TaC (space group P6_3mc) was studied in PBE, where its density of states within about 0.4 eV of the Fermi level equals 0.405 states/eV per atom. Y2PCl3 (space group P4/mmm) was studied in PBEsol (remark: doubtful), where its density of states within about 0.4 eV of the Fermi level equals 0.230 states/eV per atom. Oxygen-site phosphorus in pyrite-type IrO2 (x_P = 12.5%) was studied in MS2 (remark: doubtful), where its density of states within about 0.4 eV of the Fermi level equals 0.465 states/eV per atom. Within r2SCAN, Hf2Zr3NbN6 (space group P2/m) is found to have a density of states within about 0.4 eV of the Fermi level of 0.308 states/eV per atom. rock-salt NbC (space group Fm-3m) was studied in PBEsol+SOC, where its density of states within about 0.4 eV of the Fermi level equals 0.369 states/eV per atom. Within PBEsol, silicon-site germanium (3-fold site) in SiSn (space group Ama2) (1 in every 16 substituted) is found to have a density of states within about 0.4 eV of the Fermi level of 0.404 states/eV per atom. Within r2SCAN, a neutral Pt vacancy (site 1 of 7) in Pt7PdGeSi7 (space group Pm) (32-atom cell) is found to have a density of states within about 0.4 eV of the Fermi level of 0.242 states/eV per atom. Within vdW-DF-cx, germanium-site phosphorus in Si2CGe (space group Pmc2_1) (x_P = 12.5%) is found to have a density of states within about 0.4 eV of the Fermi level of 0.128 states/eV per atom. Neutral oxygen at an interstitial site in Rh (space group Fm-3m) (27-atom supercell) was studied in PBEsol, where its density of states within about 0.4 eV of the Fermi level equals 1.405 states/eV per atom. Aluminum-site lead (next to 2 Ag and 10 Al) in AgAl6 (space group C2/m) (x_Pb = 4.17%) was studied in PBEsol, where its density of states within about 0.4 eV of the Fermi level equals 0.379 states/eV per atom. Within PBEsol, sulfur-site arsenic in CuGaSSe (space group P3m1) (x_As = 25%) is found to have a density of states within about 0.4 eV of the Fermi level of 0.193 states/eV per atom. Within GFN1-xTB (tight binding), a neutral missing sulfur atom (site 4 of 4) in Mo3ReS8 (space group Pmm2) (24-atom supercell) (remark: doubtful: it relaxed to a cell whose proportions differ from the given one's by over 8%) is found to have a density of states within about 0.4 eV of the Fermi level of 0.211 states/eV per atom. A neutral missing gallium atom (next to 6 La and 3 Mg) in MgLaGa (space group P31m) (27-atom supercell) was studied in PBEsol, where its density of states within about 0.4 eV of the Fermi level equals 0.662 states/eV per atom. Within LDA, PtNiAl2 (space group Pmn21) is found to have a density of states within about 0.4 eV of the Fermi level of 0.361 states/eV per atom. Within PBE, neutral oxygen at an interstitial site in PtPdSi2 (space group Pmn2_1) (32-atom supercell) is found to have a density of states within about 0.4 eV of the Fermi level of 0.247 states/eV per atom. NbAl12 (space group Im-3) was studied in PBEsol, where its density of states within about 0.4 eV of the Fermi level equals 0.463 states/eV per atom. A neutral Al-on-Mo antisite (site 1 of 2) in Mo3Fe3Al2C2 (space group P-4m2) (30-atom cell) was studied in PBE, where its density of states within about 0.4 eV of the Fermi level equals 0.777 states/eV per atom, its spin polarisation near the Fermi level equals -27.67 %, its net spin moment of the cell equals 14.9 μB and its largest spin moment on one atom equals 1.765 μB. Within PBE, silicon-site arsenic in D03 Fe3Si (1 in every 8 substituted) is found to have a density of states within about 0.4 eV of the Fermi level of 0.795 states/eV per atom, a net spin moment of the cell of 35.06 μB and a largest spin moment on one atom of 2.389 μB. Within PBE, Si3CSn2 (space group Imm2) is found to have a density of states within about 0.4 eV of the Fermi level of 0.166 states/eV per atom. Ti2VCN2 (space group P-3m1) was studied in r2SCAN (remark: doubtful), where its density of states within about 0.4 eV of the Fermi level equals 0.469 states/eV per atom. Within LDA, OsRu3B8 (space group Amm2) is found to have a density of states within about 0.4 eV of the Fermi level of 0.228 states/eV per atom. Within LDA, a neutral bromine-on-iodine antisite defect in LaIBr (space group P-6m2) (24-atom supercell) (remark: doubtful) is found to have a density of states within about 0.4 eV of the Fermi level of 0.860 states/eV per atom. A neutral iron-on-cobalt antisite defect in CoFe (space group P2_1/m) (32-atom supercell) was studied in r2SCAN, where its density of states within about 0.4 eV of the Fermi level equals 0.518 states/eV per atom, its spin polarisation near the Fermi level equals -50.36 %, its net spin moment of the cell equals 75.53 μB and its largest spin moment on one atom equals 2.901 μB. Within GFN1-xTB (tight binding), germanium-site phosphorus in Si4Ge3C (space group P-43m) (1 in every 12 substituted) is found to have a density of states within about 0.4 eV of the Fermi level of 0.117 states/eV per atom.